Relaxed structures from a DFT study of these cases:
- a 2-atom Nb cluster on bare NiAl(110)
- a single Nb adatom on bare NiAl(110)
- a 3-atom Nb cluster on bare NiAl(110)
- a 4-atom Nb cluster on bare NiAl(110)

They can include metastable forms and reference structures, such as a clean host or a free molecule. Learned potentials proposed many of the starting structures, and made any amorphous part.

A slab (Al32Nb4Ni32), relaxed in RPBE with the first 32 atoms held:
68
Lattice="11.4299 0 0 -5.7149 8.0822 0 0 0 24.6" pbc="T T F"
Al 1.429 0 2
Al 4.286 0 2
Al 7.144 0 2
Al 10.001 0 2
Ni 0 2.021 2
Ni 2.858 2.021 2
Ni 5.715 2.021 2
Ni 8.572 2.021 2
Al -1.429 4.041 2
Al 1.429 4.041 2
Al 4.286 4.041 2
Al 7.144 4.041 2
Ni -2.858 6.062 2
Ni 0 6.062 2
Ni 2.858 6.062 2
Ni 5.715 6.062 2
Ni 0 0 4.021
Ni 2.858 0 4.021
Ni 5.715 0 4.021
Ni 8.572 0 4.021
Al -1.429 2.021 4.021
Al 1.429 2.021 4.021
Al 4.286 2.021 4.021
Al 7.144 2.021 4.021
Ni -2.858 4.041 4.021
Ni 0 4.041 4.021
Ni 2.858 4.041 4.021
Ni 5.715 4.041 4.021
Al -4.286 6.062 4.021
Al -1.429 6.062 4.021
Al 1.429 6.062 4.021
Al 4.286 6.062 4.021
Ni -0.001 2.038 6.077
Ni 2.881 2.007 6.066
Ni 5.716 2.021 6.087
Ni 8.549 2.007 6.068
Al -1.445 4.047 6.116
Al 1.445 4.046 6.116
Al 4.285 4.048 6.114
Al 7.144 4.049 6.114
Ni 0.001 6.049 6.091
Ni -2.856 6.075 6.096
Ni 2.856 6.075 6.097
Ni 5.714 6.06 6.081
Al -4.3 8.08 6.147
Al -1.412 8.074 6.108
Al 1.414 8.074 6.11
Al 4.299 8.081 6.149
Al 1.524 2.045 8.139
Al 9.906 2.046 8.145
Ni 0 4.006 8.14
Ni 5.714 4.044 8.087
Ni 2.895 4.066 8.119
Ni 8.534 4.067 8.118
Ni -2.782 8.065 8.135
Ni 0.001 8.066 8.113
Ni 2.783 8.064 8.141
Al 4.31 2.025 8.306
Al 7.12 2.025 8.306
Al -1.416 6.035 8.324
Al 1.413 6.032 8.328
Al 4.295 6.063 8.287
Al 7.132 6.063 8.289
Ni 0 0.021 8.373
Nb 1.552 0.328 10.357
Nb 9.893 0.33 10.363
Nb 0.007 2.555 10.367
Nb 0.012 0.786 12.254
